Calculated properties

Formula & Symmetry & System & Functional & Result \\
\hline
Pd$_2$Ni$_2$GeSi$_3$ & Pm & - & LDA & density of states within about 0.2 eV of the Fermi energy 0.327 states/eV per atom \\
BiRuO$_3$ & R3c & biaxially strained by -3% in the (0001) plane & GGA-PBEsol & density of states within about 0.2 eV of the Fermi energy 0.688 states/eV per atom; strain energy 25.05 meV/atom; average in-plane normal stress (+ tensile, − compressive) -10.37 GPa \\